First-principles data

Crystal & System & Method & Remark & Average length of the stretching bonds [Å] \\
\hline
(101)-oriented alpha-cristobalite SiO2 with 4.9 Q3 Si-OH surface sites per nm² & band of the Hf-O stretch of O bonded to Hf and Si (mixed with the Hf-O stretch of OH bonded to Hf; one mode per cell) at the reacting site after the step Hf-O-H* + SiH(NMe2)3 → Hf-O-SiH(NMe2)2* + HNMe2 (earlier: HfCl4 binds at O-H and loses Cl as HCl, then H2O replaces the grafted group's Cl with OH, releasing HCl (three times)), simulation cell of 1.6 nm² & rev-vdW-DF2 & the product may have lower forms & 2.072 \\